Simulation summary

- bixbyite In2O3 (Ia-3), Al on In's site, on the In site with 6 O neighbours at a mean 2.18 Å, net spin 1 μB at charge +1 and 0 μB at charge 0, in a metastable form at charge +1: HISS offset ΔQ of the potential energy curve minima for charge states +1 and 0 3.24 amu^½ Å, largest shift in atomic position between the relaxed +1 and 0 charge states 0.25 Å
- β-Si3N4 (P63/m), S on N's site, on the N site with 3 Si neighbours at a mean 1.74 Å, net spin 1 μB at charge -2 and 0 μB at charge -3, in a metastable form at charge -3: HISS (remark: it has rearranged away from the named sites; one charge is never the lowest (negative U)) offset ΔQ of the potential energy curve minima for charge states -2 and -3 2.49 amu^½ Å, largest shift in atomic position between the relaxed -2 and -3 charge states 0.27 Å
- an N vacancy near the interface of Al2O3 on GaN(0001), 4.1 Å into the GaN from interface 1, the Ga face, (0001), of GaN against Al2O3, at a site bonded to 4 Ga: hybrid DFT (HSE06) (remark: one site in one model; this method missed its lab check) total mass-weighted displacement, +3/+1 7.7 amu^½ Å
- monoclinic hafnium oxide, F_{i} defect, spin magnetic moments of 1 and 0 μB in charge states 0 and -1, respectively, metastable in charge state 0: DD-r2SCAN offset ΔQ of the potential energy curve minima for charge states 0 and -1 3.61 amu^½ Å, largest shift in atomic position between the relaxed 0 and -1 charge states 0.25 Å
- diamond cubic silicon, Pt_{Si}–Na_{i} center, total spin moment of 1 μB in the +2 charge state and 0 μB in the +1 charge state: DD-r2SCAN (remark: the spin is unsure; the pair isn't bound at some charges) offset ΔQ of the potential energy curve minima for charge states +2 and +1 2.14 amu^½ Å, largest shift in atomic position between the relaxed +2 and +1 charge states 0.14 Å
- β-gallium oxide, V_{O} defect, oxygen site having 3 gallium neighbours, mean distance 1.91 Å, excess of spin-up over spin-down worth 0 μB at charge +2 and 1 μB at charge +1, charge +2 relaxed to a metastable form: DFT (r2SCAN) (remark: one charge is never the lowest (negative U)) offset ΔQ of the potential energy curve minima for charge states +2 and +1 9.26 amu^½ Å, largest shift in atomic position between the relaxed +2 and +1 charge states 1.04 Å
- interface-adjacent O vacancy in the SiO2/4H-SiC(1-100) heterostructure, 1.2 Å from interface 2 in a-SiO2, coordinated by 2 Si: hybrid DFT (HSE06) (remark: one site in one model; this method missed its lab check; includes rebonding) total mass-weighted displacement, +2/0 6.7 amu^½ Å
- α-quartz silica, S_{O}–V_{O} center, spin magnetic moments of 1 and 0 μB in charge states -1 and -2, respectively, metastable in charge state -1: HISS (remark: the same atoms are lower as another defect; it has rearranged away from the named sites) offset ΔQ of the potential energy curve minima for charge states -1 and -2 10.73 amu^½ Å, largest shift in atomic position between the relaxed -1 and -2 charge states 1.00 Å
- monoclinic ZrO2 (P21/c), Hg on Zr's site, net spin 1 μB at charge +1 and 0 μB at charge 0, in a metastable form at charge +1: DFT (r2SCAN) offset ΔQ of the potential energy curve minima for charge states +1 and 0 2.59 amu^½ Å, largest shift in atomic position between the relaxed +1 and 0 charge states 0.17 Å
- InGaZnO4 (IGZO) (P2/m, #10), Li_{Zn}–V_{O} center, ordered-cation model, O site with local environment In×3, Zn×1, mean 2.12 Å, N↑ − N↓ equivalent to 1 μB at q = 0 and 0 μB at q = -1: DD-r2SCAN (remark: one charge is never the lowest (negative U)) offset ΔQ of the potential energy curve minima for charge states 0 and -1 3.67 amu^½ Å, largest shift in atomic position between the relaxed 0 and -1 charge states 0.19 Å
- Si4O5N2/Si(001) interface with a nearby oxygen vacancy, 2.8 Å from interface 1 in a-Si4O5N2, coordinated by 2 Si: hybrid DFT (HSE06) (remark: one site in one model; one charge is only metastable; includes a wider rearrangement of the stack; not converged with the cell's size; this method missed its lab check; includes rebonding) total mass-weighted displacement, +1/0 12.1 amu^½ Å
- extra O atom at an interstitial site near the amorphous Al2O3/amorphous InGaZn4O7 interface, interface #2, 0.6 Å into a-InGaZn4O7, bonds: In ×1, O ×1, Zn ×1 for charge 0 and Al ×1, In ×2, Zn ×1 for charge -2: hybrid DFT (HSE06) (remark: one site in one model; the glass itself may hold the carrier; not converged with the cell's size; this method missed its lab check; includes rebonding) total mass-weighted displacement, 0/-2 14.3 amu^½ Å
- 4H-silicon carbide, Co_{i} defect, spin magnetic moments of 2 and 1 μB in charge states +1 and 0, respectively, metastable in charge state 0: HISS (remark: one charge is never the lowest (negative U)) offset ΔQ of the potential energy curve minima for charge states +1 and 0 5.81 amu^½ Å, largest shift in atomic position between the relaxed +1 and 0 charge states 0.72 Å
- α-Al2O3 (R-3c), interstitial C, net spin 0 μB at charge +4 and 1 μB at charge +3, in a metastable form at charge +3: hybrid DFT (HSE06) (remark: the same atoms are lower as another defect; an unsure charge correction) offset ΔQ of the potential energy curve minima for charge states +4 and +3 2.69 amu^½ Å, largest shift in atomic position between the relaxed +4 and +3 charge states 0.27 Å
- α-germanium, Cu_{Ge} defect, total spin moment of 2 μB in the -1 charge state and 1 μB in the -2 charge state: hybrid DFT (HSE06) (remark: the spin is unsure) offset ΔQ of the potential energy curve minima for charge states -1 and -2 2.12 amu^½ Å, largest shift in atomic position between the relaxed -1 and -2 charge states 0.08 Å
- zinc-blende GaAs (F-43m), Si on Ga's site next to a vacancy of As, net spin 1 μB at charge +1 and 0 μB at charge 0: HISS (remark: one charge is never the lowest (negative U)) offset ΔQ of the potential energy curve minima for charge states +1 and 0 2.89 amu^½ Å, largest shift in atomic position between the relaxed +1 and 0 charge states 0.31 Å
- extra H atom at an interstitial site near the amorphous Al2O3/amorphous In3GaZn2O8 interface, depth of 0.2 Å in amorphous Al2O3 from interface 2, 1 O neighbor(s) in charge state +1, 1 Ga neighbor(s) in charge state -1: hybrid DFT (HSE06) (remark: one site in one model; one charge is only metastable; this method missed its lab check; includes rebonding) total mass-weighted displacement, +1/-1 10.4 amu^½ Å
- wurtzite GaN (P63mc), Ge on N's site, net spin 0 μB at charge +5 and 1 μB at charge +4, in a metastable form at charge +4: DFT (r2SCAN) (remark: it has rearranged away from the named sites; the same atoms are lower as another defect; one charge is never the lowest (negative U); an unsure charge correction) offset ΔQ of the potential energy curve minima for charge states +5 and +4 5.29 amu^½ Å, largest shift in atomic position between the relaxed +5 and +4 charge states 0.42 Å
- zinc-blende SiGe, Hg_{Si} defect, ordered-alloy cell, N↑ − N↓ equivalent to 2 μB with defect charge 0 and 1 μB with defect charge -1: DFT (r2SCAN) (remark: the spin is unsure) offset ΔQ of the potential energy curve minima for charge states 0 and -1 1.19 amu^½ Å, largest shift in atomic position between the relaxed 0 and -1 charge states 0.05 Å
- extra H atom at an interstitial site near the amorphous HfO2/amorphous Al2O3 interface, depth of 0.8 Å in amorphous Al2O3 from interface 2, 1 O neighbor(s) in charge state +1, 2 Hf neighbor(s) in charge state -1: hybrid DFT (HSE06) (remark: one site in one model; not converged with the cell's size; its depth differs with its charge; this method missed its lab check; includes rebonding) total mass-weighted displacement, +1/-1 19.7 amu^½ Å
- c-boron nitride, O_{N} defect, total spin moment of 0 μB in the +1 charge state and 1 μB in the 0 charge state: DD-r2SCAN (remark: one charge is never the lowest (negative U)) offset ΔQ of the potential energy curve minima for charge states +1 and 0 1.57 amu^½ Å, largest shift in atomic position between the relaxed +1 and 0 charge states 0.34 Å
- wurtzite ZnO (P63mc), Li on Zn's site, net spin 1 μB at charge 0 and 0 μB at charge -1: HISS (remark: this level is far from its measurements) offset ΔQ of the potential energy curve minima for charge states 0 and -1 3.29 amu^½ Å, largest shift in atomic position between the relaxed 0 and -1 charge states 0.38 Å
- wurtzite aluminum nitride, C_{i} defect, spin magnetic moments of 1 and 0 μB in charge states -1 and -2, respectively, metastable in charge state -1: DFT (r2SCAN) offset ΔQ of the potential energy curve minima for charge states -1 and -2 1.24 amu^½ Å, largest shift in atomic position between the relaxed -1 and -2 charge states 0.11 Å
- an O vacancy near the interface of amorphous HfO2 on amorphous InGa3Zn2O8, 1.7 Å into the amorphous InGa3Zn2O8 from interface 2, at a site bonded to 2 Ga + 1 In + 1 Zn: hybrid DFT (HSE06) (remark: one site in one model; one charge is only metastable; the glass itself may hold the carrier; a nearby site is lower; a lower state of another sort isn't counted; includes a wider rearrangement of the stack; not converged with the cell's size; a lower structure may be missing; this method missed its lab check; includes rebonding) total mass-weighted displacement, +2/0 30.2 amu^½ Å